Within Boltzmann equation in r2SCAN, NaLuMg6S8 (P-3m1) (temperature: 300) is found to have a Tr(κL)/3 at 300 K from DFT (r2SCAN) and the Boltzmann transport equation of 8.73 W/(m·K), a smallest principal value of the lattice thermal conductivity tensor at 300 K calculated with the r²SCAN functional of 2.00 W/(m·K), a ratio of the largest to the smallest principal lattice thermal conductivity at 300 K calculated with r2SCAN of 6, a mode-averaged phonon linewidth normalized by frequency at 300 K with the r2SCAN meta-GGA of 1.1 % and an off-diagonal share of the lattice thermal conductivity at 300 K from r2SCAN Boltzmann transport of 2.29 %.
Within DFT-r2SCAN, the (0 0 1) WRuOs surface (Cmcm) is found to have a workfunction of 4.85 eV.